Formula  Symmetry  Case  Theory  Remark  Result
Zr$_3$Fe$_2$Au  P4/mmm  (101)-oriented surface, thickness t = 11.8 Å  DFT-r2SCAN  doubtful  D(E) averaged from about 0.2 eV below to about 0.2 eV above E$_F$ 0.807 states/eV per atom
ZrTiSiGe  Pm  neutral Ti vacancy (7-fold site), 32-atom cell  DFT-r2SCAN  -  D(E) averaged from about 0.4 eV below to about 0.4 eV above E$_F$ 0.425 states/eV per atom
ZrNi$_4$In  F$\bar{4}$3m  -  SCAN  -  D(E) averaged from about 0.4 eV below to about 0.4 eV above E$_F$ 0.784 states/eV per atom
Ta2Mo  P4/nmm  Mn substituting for Mo, 1 in 8  DFT-r2SCAN  -  D(E) averaged from about 0.4 eV below to about 0.4 eV above E$_F$ 0.861 states/eV per atom
Ta$_2$Fe$_3$Ga  P6$_3$/mmc  -  SevenNet-l3i5 (machine-learned potential)  -  arithmetic mean of the Voigt and Reuss shear moduli 48.61 GPa; Young's modulus (Voigt–Reuss–Hill average) 133.8 GPa; elastic stiffness coefficient c$_{11}$ 277.9 GPa; elastic stiffness coefficient c$_{12}$ 146.2 GPa; elastic stiffness coefficient c$_{13}$ 123.4 GPa; elastic stiffness coefficient c$_{33}$ 274.4 GPa
YLu$_7$C$_3$N  Cm  -  DFT-r2SCAN  -  D(E) averaged from about 0.4 eV below to about 0.4 eV above E$_F$ 0.527 states/eV per atom; E$_{mix}$ (ref. Y$_8$C$_3$N and Lu$_8$C$_3$N, both R$\bar{3}$m) 2.491 meV atom⁻¹
La$_3$PdZn  -  (110)-oriented slab, ~10 Å thick, indexed on the ordered crystal's axes, outermost La replaced by Y  DFT-PBEsol  -  work function Φ 3.07 eV
CsTlBr2  R-3m  neutral Cs-on-Tl antisite, 28-atom cell  DSH  -  calculated widest gap in the density of states around E$_F$ 5.617 eV; calculated HOMO-LUMO energy gap ΔE$_{HL}$ 5.617 eV